First-principles data

Ru GB diffusion in fcc Ir (along the Σ3(111)[1-10] STGB) was studied in RPBE (remark: the same calculation in r2SCAN missed its lab check), where its migration barrier of the pair of substitutional Ru and a vacancy on Ir sites (along [1-10]) equals 2.26 eV and its migration barrier of the pair of substitutional Ru and a vacancy on Ir sites (along [11-2]) equals 2.26 eV.